Rb₂ZnGeSe₄ in P4₂/mcm, No. 132 / PBEsol (remark: doubtful) / hole effective mass (harmonic mean over directions): 0.675 m0